At the HSE06 level, O interstitial near the amorphous Al2O3/amorphous InGaZnO4 interface (5.0 Å from interface 2 in a-Al2O3, bonded to 1 O for q = +2 and to 3 Al for q = -2) (remark: one site in one model; a metastable level; not converged with the cell's size; its depth differs with its charge; this method missed its lab check) shows a vertical transition level relative to the a-InGaZnO4 valence band maximum, q = -1 → -2 of 3.38 eV, an E_rel (q: -1 → -2, after the vertical transition) of 1.52 eV, a vertical transition level relative to the a-InGaZnO4 valence band maximum, q = -2 → -1 of 0.47 eV, an E_rel (q: -2 → -1, after the vertical transition) of 1.38 eV and a mass-weighted displacement ΔQ between charge states -1 and -2 of 3.0 amu^½ Å.
According to HSE06, interstitial O near the interface of amorphous SiO2 on amorphous InGaZnO4 (model 2) (4.0 Å into the amorphous InGaZnO4 from interface 2, bonded to 2 In + 1 Zn at charge +2, bonded to 2 In + 1 Zn at charge -2) (remark: one site in one model; a metastable level; the defect moves or rebonds away from this site; not converged with the cell's size; its depth differs with its charge; this method missed its lab check; includes rebonding) has a vertical transition level relative to the a-InGaZnO4 valence band maximum, q = -1 → -2 of 3.47 eV, an E_rel (q: -1 → -2, after the vertical transition) of 1.99 eV and a mass-weighted displacement ΔQ between charge states -1 and -2 of 14.5 amu^½ Å.